Compound & Symmetry & Case & Theory & Remark & Result & measured \\
\hline
h-tungsten(VI) oxide & #191 & +2% uniaxial deformation along [1$\bar{1}$00] & GGA-PBEsol & - & electron effective mass 0.25 m_e & unstrained WO3 (P21/c): electron mass = 0.9 m_e (298 K, approximate value) \\
HgGa$_{2}$S$_{4}$ (mercury thiogallate) & #40 & - & GGA-PBEsol & - & density 4.970 g/cm³; lattice constant a 7.693 Å; lattice constant b 7.718 Å; lattice constant c 10.54 Å & HgGa2S4 (defect chalcopyrite, I-4): density = 5 g/cm³ \\
ordered Si$_{0.5}$Ge$_{0.5}$ & #8 & biaxially strained by +1.6% in the (010) plane, cell otherwise fixed & GGA-PBE & - & computed smallest direct gap 0.810 eV & - \\
Fe$_{2}$Se$_{3}$O$_{9}$ & #176 & +3% [0001] uniaxial strain, lateral dimensions fixed & mBJ & not the ground state & magnetic moment 0.71 μB/atom & - \\